formula; functional; interfacial dipole [eV]
monolayer In2Se3-tet stacked on monolayer PbBi2Te4; r2SCAN+rVV10; -0.007
cubic BAs(111)B covered by InSe(0001) (P-6m2); r2SCAN+rVV10; -0.21
half-Heusler DyNiSb(100) covered by tetragonal LaCuOS(001); r2SCAN+rVV10; 0.62
R-3m SrZrN2(10-14) on Cmc21 Ag2GeS3(100); r2SCAN+rVV10; -1.97